DFT results

Calculations on luzonite-type InGa3As4 with r2SCAN+rVV10 and r2SCAN yield a strongest infrared line of 255 cm-1, a strongest infrared line's intensity of 1425 km/mol, a total infrared intensity of 1583 km/mol and a highest polar longitudinal frequency of 276 cm-1.

With DFT (r2SCAN), we obtain for Cu2MgIn2S5 (Cm) a strongest infrared line of 311 cm-1, a strongest infrared line's intensity of 343 km/mol, a total infrared intensity of 2676 km/mol and a highest polar longitudinal frequency of 397 cm-1.

When InP (F-43m) is measured, the zone-centre LO phonon is 345 cm⁻¹ (bulk reference value). Calculations on wurtzite indium phosphide with r2SCAN+rVV10 and r2SCAN yield a strongest infrared line of 302 cm-1, a strongest infrared line's intensity of 476 km/mol, a total infrared intensity of 752 km/mol and a highest polar longitudinal frequency of 343 cm-1.

With r2SCAN+U+rVV10 and HSE06, we obtain for Mn2ZrF8·6H2O (C2/c) a strongest infrared line of 3312 cm-1, a strongest infrared line's intensity of 4409 km/mol, a total infrared intensity of 24487 km/mol and a highest polar longitudinal frequency of 3508 cm-1.

With r2SCAN+rVV10 and r2SCAN, we obtain for TlCdBr3 (Pnma) a strongest infrared line of 117 cm-1, a strongest infrared line's intensity of 105 km/mol, a total infrared intensity of 496 km/mol and a highest polar longitudinal frequency of 177 cm-1.

Calculations on Rb2U3O8(TeO3)2 (P-1) with DFT (r2SCAN) yield a strongest infrared line of 834 cm-1, a strongest infrared line's intensity of 2457 km/mol, a total infrared intensity of 16476 km/mol and a highest polar longitudinal frequency of 909 cm-1.

With DFT (r2SCAN), we obtain for BaCuSeF (P4/nmm) a strongest infrared line of 275 cm-1, a strongest infrared line's intensity of 307 km/mol, a total infrared intensity of 909 km/mol and a highest polar longitudinal frequency of 355 cm-1.

Calculations on Ca2NiIrO6 (P21/c) with r2SCAN+U and HSE06 yield a strongest infrared line of 589 cm-1, a strongest infrared line's intensity of 1717 km/mol, a total infrared intensity of 10251 km/mol and a highest polar longitudinal frequency of 735 cm-1.

With DFT (r2SCAN), we obtain for MgSiAsP (I212121) a strongest infrared line of 463 cm-1, a strongest infrared line's intensity of 334 km/mol, a total infrared intensity of 1626 km/mol and a highest polar longitudinal frequency of 492 cm-1.

With DFT (r2SCAN), we obtain for Ca2RhSbO6 (P21/c) a strongest infrared line of 586 cm-1, a strongest infrared line's intensity of 1288 km/mol, a total infrared intensity of 7815 km/mol and a highest polar longitudinal frequency of 701 cm-1.

Calculations on lutetium pyrosilicate (Lu2Si2O7) (P43212) with DFT (r2SCAN) yield a strongest infrared line of 828 cm-1, a strongest infrared line's intensity of 1905 km/mol, a total infrared intensity of 8733 km/mol and a highest polar longitudinal frequency of 1084 cm-1.

Calculations on MgPSeS2 (C2/m) with r2SCAN+rVV10 and r2SCAN yield a strongest infrared line of 566 cm-1, a strongest infrared line's intensity of 357 km/mol, a total infrared intensity of 1566 km/mol and a highest polar longitudinal frequency of 593 cm-1.

With DFT (r2SCAN), we obtain for aragonite-type strontium carbonate a strongest infrared line of 1458 cm-1, a strongest infrared line's intensity of 1164 km/mol, a total infrared intensity of 2959 km/mol and a highest polar longitudinal frequency of 1568 cm-1.

Calculations on Sc2TeS2 (Immm) with r2SCAN+rVV10 and r2SCAN yield a strongest infrared line of 293 cm-1, a strongest infrared line's intensity of 1582 km/mol, a total infrared intensity of 4142 km/mol and a highest polar longitudinal frequency of 416 cm-1.

With r2SCAN+rVV10 and r2SCAN, we obtain for trigonal Se (P3121) a strongest infrared line of 144 cm-1, a strongest infrared line's intensity of 21.5 km/mol, a total infrared intensity of 30.6 km/mol and a highest polar longitudinal frequency of 222 cm-1.

With r2SCAN+U and HSE06, we obtain for LiNbO3-type LiUO3 a strongest infrared line of 440 cm-1, a strongest infrared line's intensity of 1790 km/mol, a total infrared intensity of 6190 km/mol and a highest polar longitudinal frequency of 742 cm-1.